Simulation summary

DFT (r2SCAN) run on α-aluminum(III) oxide, Ni(i) defect, most stable configuration of each charge state (remark: not checked against measurements) finished: P_min (q = 0), lowest principal value of the elastic dipole tensor Pij (P > 0 for expansion) = 16.9 eV, middle principal value of the elastic dipole tensor Pij at q = 0 (positive = expands the crystal) = 18.3 eV, largest eigenvalue of the defect force-dipole tensor at charge 0 (positive when the defect expands the lattice) = 24.6 eV
DFT (r2SCAN) run on amorphous InGaZnO4, O atom (bonded to 2 In and 2 Zn; 2.63 Å from the defect) at an O vacancy holding one H (charge -1; as H on metal; the missing O was bonded to 3 In and 1 Zn; nearest metals Zn at 1.6 Å, In at 1.9 Å, In at 2.4 Å, In at 2.4 Å and Ga at 3.5 Å) (remark: such values missed their lab check; a learned potential made the glass; metals trap two of the electrons, and in HSE06 such forms are almost never as stable as charge +1) finished: oxygen-17 quadrupolar coupling C_Q = -2.80 MHz, electric field gradient asymmetry parameter = 0.78
HSE06 (relaxed in HSE06) run on self-trapped holes (a peroxide at charge +2) in amorphous In-Zn oxide (In:Zn = 1:1), on atoms within a few Å of an O site at the top of the valence band, originally bonded to Zn at 1.90 Å, Zn at 1.92 Å, In at 2.13 Å (remark: a learned potential made the glass; not checked against measurements, and a related check on crystals missed; one site in one model) finished: donor ionization energy (+/0) = 1.60 eV, charge-state transition level (+/0) referenced to the VBM = 0.42 eV
LAK on r2SCAN+rVV10 geometries run on vanadium-doped 2H-WSe2 (P63/mmc) at a doping level of 3.2×10²⁰ atoms/cm³ (2% W-site substitution), periodically doped bulk layered solid, neutral dopants, cell held at the pristine r2SCAN+rVV10 size and shape, no spin-orbit interaction (remark: not checked against measurements) finished: Fermi-surface band velocity as a fraction of the undoped band's, corrected for folding by the dopant superlattice = 0.94, spectral weight of the unfolded band at the Fermi surface = 76 %, V character of the band at the Fermi surface = 11 %, percentage contribution of the replaced atom to the undoped band at the Fermi level = 1.4 %
transition-state theory on r2SCAN+rVV10 run on (101)-oriented SiO2 in the alpha-cristobalite phase with 4.9 surface F atoms per nm², etch step (*O)2SiF2 + CF4(g) → (*O)SiF3 + *OCF3 (CF4 breaking the Si-O back bond; once the site has reacted with 1 HF), A_cell = 1.63 nm² (remark: this method missed its lab check on barriers) finished: log10 reaction rate (s⁻¹ per free site, from gas, 1 Torr, 25 °C) = -50.0, log10 reaction rate (s⁻¹ per free site, from gas, 1 Torr, 250 °C) = -27.9, log10 reaction rate (s⁻¹ per free site, from gas, 1 Torr, 600 °C) = -15.9, log10 of the forward rate constant (s⁻¹) at 25 °C, starting from the adsorbed reactant = -43.4, log10 of the forward rate constant (s⁻¹) at 250 °C, starting from the adsorbed reactant = -19.9, log10 of the forward rate constant (s⁻¹) at 600 °C, starting from the adsorbed reactant = -7.4
harmonic transition-state theory on r2SCAN+rVV10//rev-vdW-DF2 run on reaction TiF4* + Si* → TiF3* + SiF* on Si-terminated C49-TiSi2(021) (axes a < c < b) (remark: the same calculation in rev-vdW-DF2 missed its lab check on barriers; DFT didn't follow the whole path) finished: log10 k_fwd (s⁻¹ per site, unit coverages) at 200 °C = 9.7, log10 k_fwd (s⁻¹ per site, unit coverages) at 300 °C = 10.0, log10 k_fwd (s⁻¹ per site, unit coverages) at 400 °C = 10.3
DFT (r2SCAN) run on added aluminum atom in amorphous SiO2 of low density, q = 0, average of the lowest-energy sites of the cells (remark: the glass is a bond-switching model) finished: QB(Al) = 2.59 e, total magnetic moment = 1 μB
harmonic transition-state theory on rev-vdW-DF2 run on C2H5* + O* → C2H4* + OH* step on the (110) surface of Mo (remark: this method missed its lab check on barriers) finished: log10 k_fwd (s⁻¹ per site, unit coverages) at 200 °C = 1.0, log10 k_fwd (s⁻¹ per site, unit coverages) at 300 °C = 3.1, log10 k_fwd (s⁻¹ per site, unit coverages) at 400 °C = 4.6, log10 of the site-normalized backward rate constant in s⁻¹ at unit coverages, 300 °C = 8.0
DFT (r2SCAN) run on Mn at the coincidence interface of Rh(111) with Ti-terminated TiN(111), one solute atom per 1.00 nm², matched at 16:13 surface cells, rotated by 13.9°, TiN strained by -0.4% and -0.4% (remark: not checked against measurements; an idealized interface, with no sites tried inside the TiN) finished: segregation energy at the most stable site, relative to a substitutional site in bulk Rh (negative = favorable segregation) = -0.04 eV
DFT (r2SCAN) run on polar orthorhombic ZrO2 (space group 29) with a cation-site Ce fraction of 6.25%, single-domain (111) epitaxial film at -1% in-plane biaxial strain, single Zr30Ce2O64 SQS, 1 ∥ long axis, 3 ∥ polarization defined relative to the fluorite phase (remark: not checked against measurements) finished: C11 = 368 GPa, C22 = 389 GPa, C33 = 379 GPa, C23 = 133 GPa, C13 = 116 GPa, C12 = 149 GPa
LAK ΔSCF on r2SCAN geometries run on non-crystalline In–Ga–Zn oxide with [In]:[Ga]:[Zn] = 2:1:2, hydroxyl's O at interstitial H (charge +1) (remark: a learned potential made the glass; without the cell's charged background, about 0.2 eV higher per unit of positive charge; some sites aren't minima in HSE06; some sites include a lasting rearrangement of the glass) finished: mean shift in O 1s core-electron binding energy (ΔCEBE) across 14 sites, measured from the oxygen average in the defect-free film = 1.57 eV, O 1s core-level binding energy shift relative to the O average in the defect-free film (minimum over 14 sites) = 0.90 eV, O 1s binding energy minus its mean over O atoms in the defect-free film, highest of 14 sites = 2.59 eV, average O 1s binding energy of the 3 sites bonded to 2 In and 1 Zn minus the average for O in the defect-free film = 1.22 eV, average O 1s binding energy of the 3 sites bonded to 1 In and 1 Zn minus the average for O in the defect-free film = 1.32 eV
hybrid DFT (HSE06) run on 4H-carborundum, B(C)–B(C) center, 4H polytype, charge +1, spin 1/2, on the quasi-cubic site of C and the quasi-cubic site of C, about C1 symmetry, nucleus: Si with 3 C at 1.88 to 1.89 Å and 1 B at 1.97 Å, 1.97 Å from the atom with the most spin (remark: probably depends on the cell's size) finished: atomic spin population (Voronoi partitioning) = 0.026 electrons, s-orbital spin population in the atom's PAW sphere = -0.001 electrons, p-orbital spin population in the atom's PAW sphere = 0.016 electrons, atomic d spin population ρd (PAW sphere) = 0.009 electrons